- Cmcm V2B3(010) on F-43m AlSb(110): r2SCAN+rVV10 shortest nearest-neighbor distance across the interface 2.28 Å, interface dipole (ID) -0.40 eV
- Cu3Al(001) [Pmmn]/Ga2AsP(100) [P-4m2] [zincblende (110)] interface: r2SCAN+rVV10 (remark: this method failed a lab check: work of separation) W_sep 1.47 J/m^2
- BaAg5(0001) [P6/mmm]/Zr3AlN(001) [Cmcm] interface: r2SCAN+rVV10 W_sep 2.40 J/m^2, shortest nearest-neighbor distance across the interface 2.50 Å, work function of BaAg5 minus that of Zr3AlN 0.25 eV
- CuTe(001) [Pmmn]/AlF3(0001) [R-3c] interface: r2SCAN+rVV10 shortest nearest-neighbor distance across the interface 3.27 Å, interface dipole (ID) -0.01 eV
- GaN channel with an amorphous Si0.8La0.2O1.16N0.5 dielectric: dielectric-dependent PBE0 (remark: a learned potential made the glass) calculated Eg (insulator) 6.076 eV
- Mg in place of Si at the interface of GaP on Si(001), 1.69×10¹⁴ per cm²: HSE06 energy change on moving the impurity from bulk silicon to the interface -1.54 eV, band line-up shift (GaP minus Si) 0.48 eV
- GaN channel with an amorphous Sc0.9Nd0.1O1.5 dielectric: r2SCAN with hybrid band edges (remark: a learned potential made the glass; this method failed a lab check: barrier for electrons; 4f levels left out) conduction band offset (Sc0.9Nd0.1O1.5 relative to GaN) 1.822 eV
- monolayer WS2 channel with an amorphous Si0.8Sc0.2O1.63N0.18 dielectric: dielectric-dependent PBE0 (remark: a learned potential made the glass; this method failed its lab check) calculated Eg (insulator) 7.414 eV